Calculated properties

Compound	Symmetry	Case	Functional	Remark	Result	measured
NaLiZnSiSe4	Pc	-	DFT (PBEsol)	-	calculated E_g (direct) 2.451 eV	-
Zr6CN5	R32, No. 155	in the unit cell of Nb6CN5	AM05	-	calculated band gap 0.00 eV	-
In3NaP2Te2	P-4m2, No. 115	-	DFT (PBEsol)	-	min. optical phonon freq. at Γ (imag. as negative) 20.32 cm⁻¹	-
BiOsBa2O6	R-3, No. 148	-	HSE06 hybrid DFT	not the ground state	lattice parameter along the a axis 6.024 Å; cell parameter along the c axis 14.57 Å; mass density 8.374 g/cm^3; mean nearest-neighbour (NN) spacing 2.157 Å; shortest Bi nearest-neighbour distance 2.310 Å; longest Bi–X distance (X = first-shell neighbor) 2.310 Å	-
stannite Ag2CdGeSe4	I-42m	-	DFT-LDA	doubtful: it includes the strain energy of another functional's geometry	heat of formation -0.21 eV atom⁻¹	-
Cu3La2Ge	Pmm2, No. 25	-	r²SCAN+SOC	-	calculated band gap 0.00 eV	-
SrHOCl	P6_3mc, No. 186	-	HSE06 hybrid DFT	-	calculated band gap 6.60 eV	-
FeBaO3	Pm-3m, No. 221	under biaxial strain of -0.75% in the (001) plane	DFT (PBEsol)	-	mass density 6.893 g/cm^3; mean nearest-neighbour (NN) spacing 2.093 Å; shortest O nearest-neighbour distance 1.928 Å; longest O–X distance (X = first-shell neighbor) 1.954 Å; perpendicular strain ε_⊥ along the (001) normal 0.629 %	unstrained FeBaO3 (perovskite type): density 6.303 g/cm³ (X-ray cell volume)